crystal  case  method  remark  result
the reaction CH3Cl* → CH3* + Cl* on Mo(111)  -  harmonic transition-state theory on RPBE//rev-vdW-DF2  -  log10 of the forward rate constant in s⁻¹ (200 °C) 6.4; log10 of the forward rate constant in s⁻¹ (300 °C) 7.4; log10 of the forward rate constant in s⁻¹ (400 °C) 8.1; log10 of the backward rate constant in s⁻¹ (300 °C, per site at unit coverages) -10.3; log10 of the reaction probability per collision from the gas (300 °C) -6.7
the reaction Rh(acac)* → Rh* + acac* on Rh(211)  acac: acetylacetonate  harmonic transition-state theory on rev-vdW-DF2  this method missed its lab check on barriers  log10 of the forward rate constant in s⁻¹ (200 °C) 7.6; log10 of the forward rate constant in s⁻¹ (300 °C) 8.5; log10 of the forward rate constant in s⁻¹ (400 °C) 9.2; log10 of the backward rate constant in s⁻¹ (300 °C, per site at unit coverages) 8.3
breakup of adsorbed Al(N(CH3)2)I into surface-bound AlI and N(CH3)2 fragments on the Al/Sc-terminated (111) face of Al3Sc  -  harmonic transition-state theory on optB88-vdW//rev-vdW-DF2  the same calculation in rev-vdW-DF2 missed its lab check on barriers  log10 of the forward rate constant in s⁻¹ (200 °C) 6.2; log10 of the forward rate constant in s⁻¹ (300 °C) 7.5; log10 of the forward rate constant in s⁻¹ (400 °C) 8.4; log10 of the backward rate constant in s⁻¹ (300 °C, per site at unit coverages) 10.7
surface decomposition of CF2CCHC(CF2)OH* to CF2CCHC(CF2)O* + H* on the Al termination of θ-CuAl2(001)  -  harmonic transition-state theory on r²SCAN+rVV10//rev-vdW-DF2  the same calculation in rev-vdW-DF2 missed its lab check on barriers  log10 of the forward rate constant in s⁻¹ (200 °C) 5.9; log10 of the forward rate constant in s⁻¹ (300 °C) 7.2; log10 of the forward rate constant in s⁻¹ (400 °C) 8.1; log10 of the backward rate constant in s⁻¹ (300 °C, per site at unit coverages) -0.1; log10 of the reaction probability per collision from the gas (300 °C) 0.0
loss of one Br atom from adsorbed SiBr2I to the surface, forming SiBrI* and Br*, on Si-terminated WSi2(112) in the tetragonal phase  -  harmonic transition-state theory on optB88-vdW//rev-vdW-DF2  the same calculation in rev-vdW-DF2 missed its lab check on barriers; the saddle is mainly another motion than the bond's breaking  log10 of the forward rate constant in s⁻¹ (200 °C) 10.2; log10 of the forward rate constant in s⁻¹ (300 °C) 10.5; log10 of the forward rate constant in s⁻¹ (400 °C) 10.8; log10 of the backward rate constant in s⁻¹ (300 °C, per site at unit coverages) 6.5
reaction Al(CH3CH(CH2)CH3)3* → Al(CH3CH(CH2)CH3)2* + CH3CH(CH2)CH3* on Al/Ni-terminated NiAl(110) precovered with 3.0 (Cp) per nm²  surface cell area 1.64 nm²  harmonic transition-state theory on optB88-vdW//rev-vdW-DF2  the same calculation in rev-vdW-DF2 missed its lab check on clean surfaces' barriers; it may split as it lands; the barrier may be too high, as the path starts above the reactants' lowest state; the saddle has no imaginary mode on a rigid slab; may be too fast, as any rise to the separated fragments isn't counted  log10 of the forward rate constant in s⁻¹ (200 °C) -7.4; log10 of the forward rate constant in s⁻¹ (300 °C) -4.2; log10 of the forward rate constant in s⁻¹ (400 °C) -2.0
cyclo[C(CH2CH3)(SiI2)CHCHCHCH]* → cyclo[C(CH2CH3)(SiI)CHCHCHCH]* + I* on Si-terminated IrSi(011) (b < a < c)  -  harmonic transition-state theory on RPBE//rev-vdW-DF2  -  log10 of the forward rate constant in s⁻¹ (200 °C) 11.5; log10 of the forward rate constant in s⁻¹ (300 °C) 11.7; log10 of the forward rate constant in s⁻¹ (400 °C) 11.8; log10 of the backward rate constant in s⁻¹ (300 °C, per site at unit coverages) 8.3
the reaction NH3* + O* → NH2* + OH* on Ru(0001)  -  harmonic transition-state theory on RPBE//rev-vdW-DF2  -  log10 of the forward rate constant in s⁻¹ (200 °C, per site at unit coverages) 1.2; log10 of the forward rate constant in s⁻¹ (300 °C, per site at unit coverages) 3.2; log10 of the forward rate constant in s⁻¹ (400 °C, per site at unit coverages) 4.6; log10 of the backward rate constant in s⁻¹ (300 °C, per site at unit coverages) 9.1
conversion of surface-bound cyclo[CH(O)CHCH2CH2CHCH] to cyclo[CH(O)CHCH2CHCHCH] by O adatoms, with OH* as co-product, on Ir(111)  -  harmonic transition-state theory on optB88-vdW//rev-vdW-DF2  the same calculation in rev-vdW-DF2 missed its lab check on barriers; a lower path, on which other bonds change too, may exist  log10 of the forward rate constant in s⁻¹ (200 °C, per site at unit coverages) 1.7; log10 of the forward rate constant in s⁻¹ (300 °C, per site at unit coverages) 3.7; log10 of the forward rate constant in s⁻¹ (400 °C, per site at unit coverages) 5.2; log10 of the backward rate constant in s⁻¹ (300 °C, per site at unit coverages) 0.1
the reaction CH2CHO* → CHCHO* + H* on Cu(111)  -  harmonic transition-state theory on r²SCAN+rVV10//rev-vdW-DF2  the same calculation in rev-vdW-DF2 missed its lab check on barriers  log10 of the forward rate constant in s⁻¹ (200 °C) 3.0; log10 of the forward rate constant in s⁻¹ (300 °C) 4.7; log10 of the forward rate constant in s⁻¹ (400 °C) 5.9; log10 of the backward rate constant in s⁻¹ (300 °C, per site at unit coverages) 6.6
the reaction SiCl2* → SiCl* + Cl* on Si-terminated MnP-type RhSi(011) (axes b < a < c)  -  harmonic transition-state theory on rev-vdW-DF2  this method missed its lab check on barriers  log10 of the forward rate constant in s⁻¹ (200 °C) 9.8; log10 of the forward rate constant in s⁻¹ (300 °C) 10.4; log10 of the forward rate constant in s⁻¹ (400 °C) 10.7; log10 of the backward rate constant in s⁻¹ (300 °C, per site at unit coverages) 9.6; log10 of the reaction probability per collision from the gas (300 °C) 0.0
surface reaction CH3CH(C)NCHCNC(CH2)CH2(ads) + O(ads) → CH3CH(C)NCHCNC(CH)CH2(ads) + OH(ads) on Ni(111)  -  harmonic transition-state theory on rev-vdW-DF2  this method missed its lab check on barriers  log10 of the forward rate constant in s⁻¹ (200 °C, per site at unit coverages) -3.0; log10 of the forward rate constant in s⁻¹ (300 °C, per site at unit coverages) -0.1; log10 of the forward rate constant in s⁻¹ (400 °C, per site at unit coverages) 1.9; log10 of the backward rate constant in s⁻¹ (300 °C, per site at unit coverages) 4.9